First-principles data

ZnSc2GeO6 in R3; DFT-r2SCAN; max. polar LO freq. 725 1/cm
MgSe2O5 in Pbcn; DFT-r2SCAN; max. polar LO freq. 911 1/cm
Ba4Ga6O12S in I-43m; DFT-r2SCAN; max. polar LO freq. 773 1/cm
Na2CdSnS4 in I-4; r2SCAN and r2SCAN+rVV10; max. polar LO freq. 382 1/cm
Na4Al3Ge3O12Cl in P-43n; DFT-r2SCAN; max. polar LO freq. 930 1/cm
NaSr3Gd(PO4)3F in P-3; r2SCAN and HSE06; max. polar LO freq. 1136 1/cm
RbBe2P3O10 in C2/c; DFT-r2SCAN; max. polar LO freq. 1307 1/cm
PbB5O7F3 in Cmc21; DFT-r2SCAN; max. polar LO freq. 1479 1/cm
La3ScO6 in Cmc21; DFT-r2SCAN; max. polar LO freq. 647 1/cm
Sr4Sb6O19 in I23; DFT-r2SCAN; max. polar LO freq. 777 1/cm
BiTeO4 in C2; DFT-r2SCAN; max. polar LO freq. 741 1/cm
Sr3Sc2Bi4 in C2/m; r2SCAN and r2SCAN+rVV10; max. polar LO freq. 243 1/cm
CsIO3 in R3m; DFT-r2SCAN; max. polar LO freq. 806 1/cm
ZnInGaO4 in R3m; DFT-r2SCAN; max. polar LO freq. 664 1/cm
MgCoTeO6 in P-31c; r2SCAN+U and HSE06; max. polar LO freq. 749 1/cm
Sr2Al2GeO7 in P2_1; DFT-r2SCAN; max. polar LO freq. 903 1/cm
α-GaPO4 in P3_121; DFT-r2SCAN; max. polar LO freq. 1193 1/cm
Ca4CuP3 in P6_3/mmc; DFT-r2SCAN; max. polar LO freq. 363 1/cm
ZnSnAsP in I2_12_12_1; DFT-r2SCAN; max. polar LO freq. 335 1/cm
leiteite ZnAs2O4; r2SCAN and r2SCAN+rVV10; max. polar LO freq. 803 1/cm
TiRhSn in Cm; DFT-r2SCAN; max. polar LO freq. 280 1/cm
Ca4BiPO in I4mm; DFT-r2SCAN; max. polar LO freq. 418 1/cm
BaLa2ZnS5 in I4/mcm; DFT-r2SCAN; max. polar LO freq. 388 1/cm
CdIn4I6 in P4/mnc; r2SCAN and r2SCAN+rVV10; max. polar LO freq. 152 1/cm
Sr5Au2O8 in I4/mmm; DFT-r2SCAN; max. polar LO freq. 619 1/cm
La3Gd5O12 in I212121; r2SCAN and HSE06; max. polar LO freq. 583 1/cm
alpha-BiBr in C2/m; r2SCAN and r2SCAN+rVV10; max. polar LO freq. 157 1/cm
GdZnAsO in P4/nmm; r2SCAN and HSE06; max. polar LO freq. 547 1/cm
Sc2Zr8O19 in P-4m2; DFT-r2SCAN; max. polar LO freq. 738 1/cm
Y3Fe2Ga3O12 in Ia-3d; r2SCAN+U and HSE06; max. polar LO freq. 715 1/cm
calcite-type VBO3 in R-3c; PBEsol+U; max. polar LO freq. 1336 1/cm
Eu2(C2O4)(HPO3)2·4H2O in P-1; r2SCAN and HSE06; max. polar LO freq. 3679 1/cm